Simulation summary

Calculations on C$_2$Ge$_7$Si$_5$ in R3m with r²SCAN yield a density of states within about 0.4 eV of the Fermi level of 0.073 states/eV per atom.
Calculations on ScGaTe3 in Cmc21 with rVV10 yield a lowest optical phonon at the zone centre (negative if imaginary) of 33.49 cm⁻¹.
With r²SCAN, we obtain for BiCl$_2$Sr$_2$ in I4/mmm (remark: without LO-TO splitting) a highest zone-center phonon of 254 cm⁻¹.
Calculations on Al$_2$Ba$_3$MoO$_9$ in P$\bar{3}$m1 with r²SCAN (remark: without LO-TO splitting) yield a highest zone-center phonon of 746 cm⁻¹.